First-principles data

SevenNet-0 (machine-learned potential) gives TaHf6C7 in R-3m, No. 166 a bulk modulus K of 261 GPa. r2SCAN meta-GGA gives Al6PAs5 in Pm an electron effective mass of 0.31 m0.